GLLB-SC run on zinc-blende SiSn finished: calculated band-gap energy = 0.99 eV
PBEsol run on MgCu2-type HoAl2, +3.6% strain along [001], no Poisson relaxation (remark: not the ground state) finished: calculated band-gap energy = 0.00 eV